{"formula": "diamond cubic silicon", "case": "Ti on a lattice site, charge-neutral", "xc": "r2SCAN + T-matrix and Boltzmann transport", "remark": "this method missed its lab check; rough, as it's largely extrapolated to long waves", "κ_ph (T = 300 K, n_def = 1 × 10²¹ cm⁻³) [W m⁻¹ K⁻¹]": 27.6}
{"formula": "the C11b MoSi2(110) / 4 atomic planes of hcp Ti(0001) / C11b MoSi2(110) junction", "case": "listed from the bottom up, matched at 3:7:3 surface cells, strained by up to 0.6%, each crystal's close-packed rows turned from the last one's by 19° then 19°", "xc": "RPBE", "remark": "the same calculation in r2SCAN missed its lab check; an idealized interface", "work of adhesion of the interface between Ti and the upper MoSi2 [J/m^2]": 3.55}
{"formula": "CO precursor or reactant on an unpassivated α-MoO3(010) surface", "case": "non-dissociative adsorption, θ = 0.77 nm⁻²", "xc": "RPBE-D3//r2SCAN+rVV10", "remark": "electrons probably enter the slab's conduction band, so it's sensitive to the cell and method; at best metastable, as a reacted form is lower in r2SCAN+rVV10; a bond of the surface opens", "binding energy to the surface (negative if bound) [eV]": -0.09}
{"formula": "free pair of neutral selenium atoms", "case": "energy: CM frame, scattering: classical, potential: repulsive part, state: lowest found", "xc": "scalar-relativistic ωB97M-V", "remark": "not checked against measurements", "σ_MT(E = 100 eV) [Å²]": 4.20, "σ_MT(E = 300 eV) [Å²]": 2.57, "σ_MT(E = 1000 eV) [Å²]": 1.41, "σ_MT(E = 3000 eV) [Å²]": 0.737}
{"formula": "isolated neutral Ge–Y atom pair", "case": "lowest-energy state found, with respect to the isolated atoms", "xc": "scalar-relativistic ωB97M-V", "remark": "not checked against measurements", "V(r = 0.3 Å) [eV]": 8009.6, "V(r = 0.35 Å) [eV]": 5403.5, "V(r = 0.4 Å) [eV]": 3755.1, "V(r = 0.45 Å) [eV]": 2677.9, "V(r = 0.5 Å) [eV]": 1975.4, "V(r = 0.6 Å) [eV]": 1088.6}
{"formula": "Si(CH3)(OH)2-OSiH3 + H2O reaction (aqueous, H3PO4-assisted, Si-O cleavage, low-k OSG cluster model)", "case": "explicit solvation by 3 further H2O, 1 mol dm⁻³ etchant, by an associative mechanism", "xc": "ωB97M-V/SMD//B3LYP-D4", "remark": "this method missed its lab check", "Gibbs free energy barrier at 25 °C (largest rise from the reactants or any preceding minimum) [kJ mol⁻¹]": 94.3, "lg(k/s⁻¹) per bond from Eyring theory at 25 °C and c(etchant) = 1 mol/L": -3.7, "log_10 of the per-bond second-order Eyring rate constant (M⁻¹ s⁻¹) at 25 °C in the dilute limit": -3.7}
{"formula": "NH3 adsorbed on Ni/Si-terminated NiSi(010) (axes b < a < c)", "xc": "rev-vdW-DF2", "nearest-neighbour N_ads–Si_surf distance [Å]": 1.97, "longest N-H bond length in the adsorbate [Å]": 1.04}
{"formula": "oxidative addition RhCl(CO)2(g) + CH3CH2I(g) → Rh(C2H5)ClI(CO)2(g)", "xc": "r2SCAN-D4//ωB97X-D3(BJ)", "remark": "the same calculation in ωB97M-V missed its lab check on transition metals' reaction enthalpies", "enthalpy change of the reaction at 298 K [kJ mol⁻¹]": -78.3}
{"formula": "beta-silicon carbide", "case": "W-on-Si substitution, charge-state-specific ground-state geometry", "xc": "r2SCAN", "remark": "not checked against measurements", "principal value of the isotropic elastic dipole tensor, P, for q = 0 (positive = expansive) [eV]": 11.3}
{"formula": "hydrogen interstitial defect in amorphous In-Ga-Zn oxide of metal composition In:Ga:Zn = 2:2:1", "case": "168-atom supercell, sample 8", "xc": "HSE06 (relaxed in HSE06)", "remark": "a learned potential made the glass; the activation energy is too high, to judge by measurements", "long-range migration enthalpy E_m from the ground-state site, q = +1 [eV]": 1.27}
{"formula": "CCHCCHCHCHCO* dissociation to CCHCHCHCCHC* + O* at the (111) surface of rhodium", "xc": "r2SCAN+rVV10//rev-vdW-DF2", "remark": "the same calculation in rev-vdW-DF2 missed its lab check; the slab's lower magnetic state isn't used", "activation energy from the adsorbed reactant [eV]": 1.66}
{"formula": "monoclinic hafnium oxide", "case": "Y-on-Hf substitution, spin magnetic moments of 1 and 0 μB in charge states 0 and -1, respectively", "xc": "HSE06 + one-dimensional multiphonon theory", "remark": "the same atoms are lower as another defect; the host also self-traps holes; from an extrapolated curve; near or past the s-wave limit, so it only shows fast capture; such values missed their lab check badly, and real capture can be far faster", "direct multiphonon hole capture cross-section at room temperature, charge state -1 [cm²]": 2.5e-13, "direct multiphonon hole capture cross-section at 150 K, charge state -1 [cm²]": 2.4e-13, "direct multiphonon hole capture cross-section at 450 K, charge state -1 [cm²]": 2.5e-13, "hole capture coefficient C_p at room temperature by direct multiphonon capture, initial charge state -1 [cm³/s]": 1.7e-06, "E_a(σ_p) near 300 K, q = -1 before capture [eV]": 0.00}
{"formula": "GaAs (space group F-43m) doped with 8.1×10²⁰ cm⁻³ Si occupying 3.7% of the As sublattice", "case": "neutral dopants on a regular lattice, r2SCAN cell of the dopant-free crystal, SOC off", "xc": "r2SCAN", "remark": "not checked against measurements", "zone-folding-corrected Fermi velocity ratio v_F(doped)/v_F(undoped band)": 1, "retained spectral weight (unfolded band, Fermi surface) [%]": 92, "Si contribution to the band at the Fermi level [%]": 5.2, "replaced-atom character of the undoped band at the Fermi surface [%]": 2.7}
{"formula": "gas-phase reaction SnMe(NMe2)3 + HF → SnMeF(NMe2)2 + HNMe2", "xc": "r2SCAN-D4//PBE0-D3(BJ)", "remark": "not checked against measurements; the reactants first form a complex; the barrier from the reactants' complex may be much higher", "one-step enthalpic barrier at 298 K, measured from the isolated reactants [kJ mol⁻¹]": -71.7}
{"formula": "model SiOCH: methylated a-SiO2, 2.8 Si-CH3 nm⁻², 1.4 OH nm⁻²", "case": "(2,4-dimethylpentadienyl)(ethylcyclopentadienyl)ruthenium adsorbed on a full inhibitor layer of (dimethylamino)trimethylsilane (bound by SiMe3(NMe2) + H* → SiC3H9* + C2H7N; 0.7 per nm²), 1.45 nm² supercell, gas pressure 10 Pa", "xc": "transition-state theory on rev-vdW-DF2//r2SCAN+rVV10", "remark": "not checked against measurements; one patch of a glass that a learned potential made; the slab may have a lower form; with estimated vibrations", "log10 θ_mol,eq (fractional, non-reactive) at 250 °C": -9.9}
{"formula": "amorphous InGaZnO_x (In/Ga/Zn molar ratio 3/2/1)", "case": "O atom (bonded to 1 In, 1 Ga and 1 Zn; 2.53 Å from the defect) at an O vacancy holding one H (charge -1; as H on metal; the missing O was bonded to 2 In and 1 Zn; nearest metals In at 2.0 Å, Zn at 2.3 Å, In at 2.5 Å, Ga at 2.8 Å and Ga at 3.4 Å)", "xc": "LAK on r2SCAN geometries", "remark": "such values missed their lab check; a learned potential made the glass; it may ionize in a larger cell; metals trap two of the electrons, and in HSE06 such forms are almost never as stable as charge +1", "NQCC C_Q for ¹⁷O [MHz]": 5.09}
{"formula": "Sn2F4(s)", "case": "molecules joined by long bonds, space group C2/c, 4 formula units per primitive cell", "xc": "r2SCAN-D4//rev-vdW-DF2", "remark": "the same calculation in rev-vdW-DF2 missed its lab check on differences between like compounds; melting and decomposition are ignored", "log10(p_vap/Pa) at 25 °C": -15.8, "log10(p_vap/Pa) at 350 °C": 0.1, "log10(p_vap/Pa) at 400 °C": 1.1, "log10(p_vap/Pa) at 450 °C": 2.1, "sublimation point at 1 Torr [K]": 727}
{"formula": "isolated neutral Si–Y atom pair", "case": "lowest-energy state found, with respect to the isolated atoms", "xc": "scalar-relativistic PBE0", "remark": "not checked against measurements", "V(r = 1.1 Å) [eV]": 74.47, "V(r = 1.2 Å) [eV]": 48.80, "V(r = 1.3 Å) [eV]": 31.50, "V(r = 1.4 Å) [eV]": 20.19, "V(r = 1.5 Å) [eV]": 12.80, "V(r = 1.6 Å) [eV]": 7.900}
{"formula": "normal O site near the interface of an amorphous SiO2 film on amorphous InGaZnO4", "case": "4.3 Å into the amorphous InGaZnO4 from interface 2, total charge +1, reaction: O-H → H on another O, sought towards the channel's middle", "xc": "r2SCAN", "remark": "one path at one site in one model; not checked against measurements", "forward barrier height [eV]": 0.39}
{"formula": "O-deficient, Sr-doped monoclinic Hf0.5Zr0.5O2 (P21/c), 3.12% of cation sites holding Sr and 1.56% of O sites empty for charge neutrality", "case": "epitaxially strained to the (001) plane of the polar phase at +1% biaxial strain, in its own lowest-energy orientation, single Zr16Hf15SrO63 SQS", "xc": "r2SCAN+rVV10", "remark": "not checked against measurements", "min(a_pc, b_pc, c_pc) [Å]": 5.097, "middle pseudocubic lattice parameter [Å]": 5.239, "longest pseudocubic lattice parameter [Å]": 5.314}
{"formula": "aqueous [Au(CH4N2S)(H2O)]⁺", "case": "linear, singlet, ligand bound by 1 S; ligand, in any protonation state: thiourea", "xc": "ωB97M-V/SMD//B3LYP-D4 with no outer waters", "Au partial atomic charge (IAO) [e]": 0.45, "intrinsic atomic orbital charge on the thiourea ligand [e]": 0.39, "intrinsic atomic orbital (IAO) charge of the aqua ligand [e]": 0.16, "IAO partial charge of the most positively charged hydrogen atom [e]": 0.450}
{"formula": "PtAl", "sg": "No. 198", "xc": "PBEsol + non-self-consistent spin-orbit coupling on rescaled r2SCAN geometries", "remark": "not checked against measurements", "ballistic conductance per cross-sectional area of the bulk crystal for [100] transport at room temperature [×10¹⁵ S/m²]": 0.198}
{"formula": "Al", "sg": "Fm-3m", "case": "in compression along [100], other stresses relaxed", "xc": "r2SCAN", "compressive true stress σ_true at 0.8% compressive strain [GPa]": 0.81, "compressive true stress σ_true at 2% compressive strain [GPa]": 2.10, "compressive true stress σ_true at 4% compressive strain [GPa]": 4.30, "compressive true stress σ_true at 6% compressive strain [GPa]": 6.19, "compressive true stress σ_true at 8% compressive strain [GPa]": 7.68, "compressive true stress σ_true at 10% compressive strain [GPa]": 9.09}
{"formula": "the transition state of the gas-phase reaction HfCp2Cl2 + cyclo[OSiH2OSiH2] → Hf(OSiH2OSiH2Cl)Cp2Cl", "case": "singlet path; second reactant: a molecular model of a siloxane ring of two Si; surface modeled: silica", "xc": "ωB97X-D3(BJ)", "magnitude of ν_imag [cm^-1]": 103, "Hirshfeld charge of the first reactant fragment [e]": 0.21}
{"formula": "gaseous W(CO)(NH3)⁻", "case": "quartet, anion of: ammine(carbonyl)tungsten", "xc": "B2GP-PLYP-D3(BJ)//ωB97X-D3(BJ)", "ΔE(quartet → sextet) excluding zero-point energy [eV]": 0.26}
{"formula": "Pca2_1 ZrO2:(Gd,Ge) with 12.5% Gd and 6.25% Ge on the cation sublattice and 3.12% charge-compensating V_O on the O sublattice", "case": "fully relaxed (zero stress), one Zr26Gd4Ge2O62 SQS realization, single ferroelectric domain, Voigt axes 1 ∥ long lattice vector and 3 ∥ P counted from fluorite", "xc": "PBEsol", "remark": "not checked against measurements; the polar phase is strongly distorted", "elastic modulus C11 [GPa]": 284, "elastic modulus C22 [GPa]": 349, "elastic modulus C33 [GPa]": 332, "elastic modulus C23 [GPa]": 115, "elastic modulus C13 [GPa]": 98, "elastic modulus C12 [GPa]": 117}
{"formula": "wurtzite zinc oxide", "case": "Y-on-Zn substitution, defects of charge +1 at 1×10²⁰ cm⁻³, no scattering by free electrons or holes, mean over crystal directions", "xc": "HSE06 (partly with r2SCAN force constants) + T-matrix and Boltzmann transport", "remark": "the same calculation in r2SCAN missed its lab check on dopants that give free carriers", "κ_L (300 K, defect mass perturbation only) [W m⁻¹ K⁻¹]": 51.8}
{"formula": "elementary step Hf(NH2)Cl4* + H* → Hf(NH2)Cl3* + HCl* on Hf/N-terminated HfN(100)", "xc": "RPBE//rev-vdW-DF2", "remark": "the program warned about an electronic state; close to its periodic image, so may depend on the cell's size; freeing the products takes more than this barrier; only an estimate, as no saddle converged; a reactant or product has no intact minimum", "reaction barrier referenced to the separately adsorbed reactants [eV]": 2.47}
{"formula": "the reaction H2O* + I* → HI* + OH* on Ru(0001)", "xc": "harmonic transition-state theory on rev-vdW-DF2", "remark": "this method missed its lab check on barriers", "lg(k_f/s⁻¹) at 200 °C, site-normalised, unit coverages": -6.0, "lg(k_f/s⁻¹) at 300 °C, site-normalised, unit coverages": -2.9, "lg(k_f/s⁻¹) at 400 °C, site-normalised, unit coverages": -0.7, "base-10 logarithm of the per-site reverse rate constant in s⁻¹ at 300 °C and unit coverages": 12.7}
{"formula": "gaseous MoCp(NH2)2", "case": "name: diamido(cyclopentadienyl)molybdenum", "xc": "binary-encounter-Bethe (BEB) theory on Hartree-Fock orbitals with an ωB97M-V threshold", "remark": "not checked against measurements; Hartree-Fock's electronic state may differ from DFT's; a ground state's spin is unsure", "electron-impact total ionization cross section (TICS) at 8 eV [Å²]": 0.234, "electron-impact total ionization cross section (TICS) at 10 eV [Å²]": 0.698, "electron-impact total ionization cross section (TICS) at 12 eV [Å²]": 2.02, "electron-impact total ionization cross section (TICS) at 15 eV [Å²]": 4.18, "electron-impact total ionization cross section (TICS) at 20 eV [Å²]": 8.48, "electron-impact total ionization cross section (TICS) at 30 eV [Å²]": 14.7}
{"formula": "abstraction reaction SiH3CH3 + OH → SiH3CH2 + H2O in the gas phase", "xc": "transition-state theory with Eckart tunneling on CCSD(T)//ωB97X-D3(BJ)", "remark": "this method's rates of abstraction were about tenfold off measurements", "log10 rate constant (cm3 molecule-1 s-1, 100 °C, high-P limit)": -13.2, "log10 rate constant (cm3 molecule-1 s-1, 200 °C, high-P limit)": -12.9, "log10 rate constant (cm3 molecule-1 s-1, 300 °C, high-P limit)": -12.6, "log10 rate constant (cm3 molecule-1 s-1, 400 °C, high-P limit)": -12.4}
{"formula": "aqueous-phase scission of the vanadium–oxygen bond in VO(OH)2-OVO(OH)2 (a molecular model for V2O5) by H3PO4", "case": "plus 3 explicit H2O, etchant conc. 1 M, route beginning with attachment of the incoming group to the metal", "xc": "PBE0-D3(BJ)/SMD//B3LYP-D4", "remark": "this method missed its lab check; the change with temperature is unreliable; the metal has fewer neighbors than in many solids, so may react far more easily than its film; the metal may hold too few waters; ωB97M-V's barriers on metals are below measured ones; forms with a further bridge, which can be much lower, were left out", "lg(k/s⁻¹) per bond from Eyring theory at 80 °C and c(etchant) = 1 mol/L": 4.1, "lg(k/s⁻¹) per bond from Eyring theory at 160 °C and c(etchant) = 1 mol/L": 3.5}